Simulation summary

* PdSe2 [Pa-3]: TPSS density of states within about 0.4 eV of the Fermi level 0.570 states/eV per atom